First-principles data

transition-state theory on HSE06-D3(BJ)//r²SCAN+rVV10 predicts that the reaction [C5HF6O2]* + HfCp(NMe2)3 → NMe2* + [C5HF6O2]Hf(C5H5)(NMe2)2 (HfCp(NMe2)3 = (cyclopentadienyl)tris(dimethylamido)hafnium) at a full inhibitor layer of hexafluoroacetylacetone (enol) (bound by Hhfac + NH2* → C5HO2F6* + NH3; 1.7 per nm²), less one molecule per cell, on amorphous Si3N4 with 4.3 NH2 and 4.3 NH per nm² (1.16 nm² cell, gas at 10 Pa) (remark: not checked against measurements; a higher saddle may lie on the way; from a constrained structure, not a true saddle; its edge-sharing tetrahedra may be unusually reactive; one patch of a glass that a learned potential made; other bonds change too; the slab has a lower form; with estimated vibrations) has a log k (base 10, k in s⁻¹) for the surface reaction from the adsorbed state at 250 °C of -11.6.
transition-state theory on rev-vdW-DF2//r²SCAN+rVV10 gives the reaction O-H* + Ru(tmm)(CO)3 → O-Ru(CO)3(tmm·H)* (Ru(tmm)(CO)3 = tricarbonyl(trimethylenemethane)ruthenium) at a full inhibitor layer of bis(dimethylamino)dimethylsilane (bound by SiMe2(NMe2)2 + H* → SiC4H12N* + C2H7N; 1.8 per nm²) on amorphous Al2O3 with 7.2 OH per nm² (1.11 nm² cell, gas at 10 Pa) (remark: not checked against measurements; an unconfirmed saddle; one patch of a glass that a learned potential made; the slab has a lower form; with estimated vibrations) a log k (base 10, k in s⁻¹) for the surface reaction from the adsorbed state at 250 °C of -3.1.
transition-state theory on ωB97M-V//r²SCAN+rVV10 gives the reaction O-H* + SiH2(NEt2)2 → O-SiH(NEt2)2* + H2 (SiH2(NEt2)2 = bis(diethylamino)silane) on a-SiO2 with a surface OH coverage of 4.1 per nm² (1.45 nm² cell, gas at 10 Pa) (remark: r2SCAN+rVV10 missed its lab check on sticking probabilities; one patch of a glass that a learned potential made; the adsorbed and transition states count from slightly different forms of the surface; the slab has a lower form; with estimated vibrations) a log k (base 10, k in s⁻¹) for the surface reaction from the adsorbed state at 250 °C of -3.0.
transition-state theory on optB88-vdW//r²SCAN+rVV10 gives the reaction [C5H4N]* + Hf(NMe2)4 → NMe2* + [C5H4N]Hf(NMe2)3* (Hf(NMe2)4 = tetrakis(dimethylamido)hafnium) at a full inhibitor layer of pyridine (bound by pyridine → C5H4N* + ½ H2; 4.6 per nm²), less one molecule per cell, on bare Mo(110) surface (1.54 nm² cell, gas at 10 Pa) (remark: not checked against measurements; from a constrained structure, not a true saddle; with estimated vibrations) a log k (base 10, k in s⁻¹) for the surface reaction from the adsorbed state at 250 °C of -4.5.